Computed values

* rutile-type TiO$_2$ with 2 substitutional Al on the Ti sublattice and 1 vacancy on the O sublattice per 16-formula-unit cell, lowest arrangement found, (110) film at 0% biaxial strain, space group Fmm2: HSE06 on r2SCAN+rVV10 geometries (remark: not checked against measurements; for one orientation of the dopants) theoretical energy band gap 3.5 eV
* parallel bilayer InSe with AbbA BccB stacking, ε$_{biaxial}$ = -1%, registry given bottom first, anions in caps: HSE06 on r2SCAN+rVV10 geometries (remark: not checked against measurements) theoretical energy band gap 2.1 eV
* polar o-Hf$_{0.5}$Zr$_{0.5}$O$_2$ with 6.25% of the cations replaced by Ga and 1.56% of the O sites left vacant as compensation, σ = 0, single SQS configuration, Hf$_{15}$Zr$_{15}$Ga$_2$O$_{63}$: LDA (remark: not checked against measurements) theoretical energy band gap (counting any defect levels) 3.6 eV
* anatase TiO$_2$ supercell of 8 formula units with 1 Dy substituting for Ti and 1 F for O, most stable ordering identified (Cm), optimized at zero stress: HSE06 on r2SCAN+rVV10 geometries (remark: not checked against measurements; the anatase cell is probably only metastable; 4f levels left out) theoretical energy band gap 3.7 eV
* wurtzite GaN with 41.7% In on the cation sublattice, σ = 0, single SQS configuration, Ga$_{28}$In$_{20}$N$_{48}$: r2SCAN (remark: the same calculation in HSE06 missed its lab check) theoretical energy band gap (counting any defect levels) 1.1 eV
* (B, Y)-codoped w-AlN with B on 16.7% and Y on 16.7% of cation sites, σ = 0, single SQS configuration, Al$_{32}$B$_8$Y$_8$N$_{48}$: HSE06 (remark: this method missed its lab check) theoretical energy band gap (counting any defect levels) 3.5 eV
* 5-layer stack of BN in Ab Ba Ab Ba Ab stacking, stacking sequence read from the bottom up, capital letters denote anions: HSE06 on r2SCAN+rVV10 geometries (remark: not checked against measurements) theoretical energy band gap 5.6 eV
* P21/c monoclinic phase of Hf$_{0.5}$Zr$_{0.5}$O$_2$ with Al dopants at 6.25% of cation sites and charge-neutralizing O vacancies at 1.56% of sites, epitaxially strained to the (001) plane of the polar phase at -3% biaxial strain, in its own lowest-energy orientation, single Hf$_{15}$Zr$_{15}$Al$_2$O$_{63}$ SQS: LDA (remark: not checked against measurements) theoretical energy band gap (counting any defect levels) 3.6 eV
* wurtzite GaN with Sb on 8.33% of the cation sites, stress-free, one quasi-random Ga44Sb4N48 cell, lowest unconstrained path found for polarization reversal in 48 formula units: HSE06 on r2SCAN+rVV10 geometries (remark: the saddle is unconfirmed) theoretical energy band gap (at the transition state) 1.3 eV
* polar o-ZrO$_2$ with 6.25% of the cations replaced by Gd and 1.56% of the O sites left vacant as compensation, epitaxially strained to the (001) plane of the polar phase at +2% biaxial strain, in its own lowest-energy orientation, single Zr$_{30}$Gd$_2$O$_{63}$ SQS: HSE06 on r2SCAN+rVV10 geometries (remark: not checked against measurements; 4f levels left out) theoretical energy band gap (counting any defect levels) 5.0 eV
* Pca2₁ HfO$_2$ with an uncompensated oxygen-vacancy concentration of 6.25% of the O sublattice, Hf$_{32}$O$_{60}$ supercell, cell shape and volume relaxed to zero stress: r2SCAN+rVV10 (remark: not checked against measurements) theoretical energy band gap (counting any defect levels) 1.0 eV
* Pca2_1 HfO$_2$:Ce (12.5% of cation sites) with the dopants placed in successive adjacent cation planes perpendicular to the polar phase's c axis, uniform P → −P switching, O through the cation planes via Pbcm, unstressed Hf$_{28}$Ce$_4$O$_{64}$ cell: HSE06 on r2SCAN+rVV10 geometries theoretical energy band gap (at the transition state) 3.9 eV
* GaN (wurtzite, P6_3mc), (0001) film, -1% epitaxial strain: G0W0@r2SCAN on r2SCAN+rVV10 geometries (remark: the same calculation in HSE06 missed its lab check) theoretical energy band gap 3.7 eV
* non-polar orthorhombic (Pbcn) HfO2 with uncompensated vacancies on 4.69% of the O sites, Hf$_{32}$O$_{61}$ supercell, cell shape and volume relaxed to zero stress: HSE06 on r2SCAN+rVV10 geometries (remark: not checked against measurements) theoretical energy band gap (counting any defect levels) 1.9 eV
* scandium and tantalum co-doped o-HfO$_2$ (Pbcn), dopant contents 6.25% Sc and 6.25% Ta of cation sites, σ = 0, single SQS configuration, Hf$_{28}$Sc$_2$Ta$_2$O$_{64}$: r2SCAN+rVV10 (remark: not checked against measurements) theoretical energy band gap (counting any defect levels) 4.8 eV
* layered hexagonal (held flat) AlN with Mg on 33.3% of the cation sites and V on 16.7% of the cation sites, stress-free, one quasi-random Al24Mg16V8N48 cell: HSE06 on r2SCAN+rVV10 geometries (remark: this method missed its lab check) theoretical energy band gap (counting any defect levels) 1.4 eV
* polar o-Hf$_{0.5}$Zr$_{0.5}$O$_2$ with 3.12% of the cations replaced by Co and 1.56% of the O sites left vacant as compensation, σ = 0, single SQS configuration, Zr$_{16}$Hf$_{15}$CoO$_{63}$: LDA (remark: not checked against measurements) theoretical energy band gap (counting any defect levels) 0.4 eV
* 5-layer stack of MoS2 in AbA CaC BcB AbA BaB stacking, stacking sequence read from the bottom up, capital letters denote anions: optB86b-vdW (remark: not checked against measurements) theoretical energy band gap 0.9 eV
* wurtzite Al$_{0.67}$Sc$_{0.33}$N carrying Si on the cation sublattice at 4.17% site occupancy and C on the anion sublattice at 4.17% site occupancy, σ = 0, single SQS configuration, Al$_{30}$Sc$_{16}$Si$_2$C$_2$N$_{46}$: r2SCAN+rVV10 (remark: the same calculation in HSE06 missed its lab check) theoretical energy band gap (counting any defect levels) 2.5 eV
* P42/nmc tetragonal HfO$_2$:(Ta,N), Ta on 3.12% of cation sites, N on 1.56% of anion sites, σ = 0, single SQS configuration, Hf$_{31}$TaO$_{63}$N: r2SCAN (remark: not checked against measurements; the tetragonal cell is distorted, and is tetragonal only on average) theoretical energy band gap (counting any defect levels) 4.5 eV
* (100)-oriented 180° domain boundary in polar orthorhombic Hf$_{0.5}$Zr$_{0.5}$O$_2$, space group Pca2_1, with the tetragonal pattern reversed and the polar layers in register, cations ordered in planes that alternate along c, at +1% biaxial strain across the polar axis: r2SCAN+rVV10 (remark: not checked against measurements) theoretical energy band gap (of a single domain, on the supercell's k-mesh) 4.5 eV, theoretical energy band gap (with the walls, on the supercell's k-mesh) 4.3 eV, valence-band edge shift with respect to the single domain 0.22 eV, conduction band edge relative to a single domain's -0.02 eV
* rutile TiO$_2$ supercell (16 formula units) containing 1 interstitial H plus 1 Sc substituting for Ti, most favorable arrangement found, P1 symmetry, no external stress: DD-PBE0 on r2SCAN+rVV10 geometries (remark: not checked against measurements; the rutile cell can't hold a distortion that may lower it) theoretical energy band gap 3.2 eV
* (Ca, Hf)-codoped w-AlN with Ca on 12.5% and Hf on 12.5% of cation sites, cell relaxed to zero stress, single Al$_{36}$Ca$_6$Hf$_6$N$_{48}$ SQS, all units switched together via the layered hexagonal phase: HSE06 on r2SCAN+rVV10 geometries theoretical energy band gap (at the transition state) 2.6 eV
* monoclinic (P21/c) HfO2 with Al on 12.5% of the cation sites and compensating vacancies on 3.12% of the O sites, clamped to the polar phase's (111) plane at +2% biaxial strain, in its own lowest orientation, one quasi-random Hf28Al4O62 cell: HSE06 on r2SCAN+rVV10 geometries (remark: not checked against measurements; the monoclinic phase is strongly distorted) theoretical energy band gap (counting any defect levels) 5.5 eV